With r²SCAN, we obtain for Ba6AgN in R-3 a J_s of 0.005 T and a P(E_F) of 74 %. Calculations on Tl2La2PaS6 in C2/m with r2SCAN+rVV10 yield a J_s of 0.035 T. Calculations on C15 Laves phase CeRh2 with r²SCAN yield a J_s of 0.16 T and a P(E_F) of 65 %. Calculations on Ba2Mg2MnF10 in C2/m with r2SCAN+U yield a J_s of 0.28 T. Calculations on Yb6NpO12 in R-3 with r²SCAN yield a J_s of 0.32 T. Calculations on Ti2Fe3Si in P63/mmc with r²SCAN yield a J_s of 0.61 T and a P(E_F) of 34 %. With r2SCAN+U, we obtain for Ra2CeNbO6 in C2/m a J_s of 0.070 T. With r²SCAN, we obtain for Fe2Co2Ni in I4/mmm a J_s of 2.15 T and a P(E_F) of -58 %. With r²SCAN, we obtain for MnFe2NiN in P4/mmm a J_s of 2.04 T and a P(E_F) of -64 %. With r²SCAN, we obtain for NiCr2S4 in Fd-3m a J_s of 0.40 T and a P(E_F) of 95 %. With r2SCAN+U, we obtain for AgCuMnCl6 in P-31c a J_s of 0.18 T and a P(E_F) of 100 %. With r²SCAN, we obtain for RaEuZr2O6 in P4/mmm a J_s of 0.55 T. With r2SCAN+U, we obtain for Ba10NiTi8NbO30 in I4/mmm a J_s of 0.021 T and a P(E_F) of 28 %. With r2SCAN+U, we obtain for TlNp2Cl7 in C2/m a J_s of 0.28 T. Calculations on Hf4Cr2In5 in P2/m with r²SCAN yield a J_s of 0.25 T and a P(E_F) of -8 %. Calculations on TaVNi14 in P4/mmm with r²SCAN yield a J_s of 0.31 T and a P(E_F) of -81 %.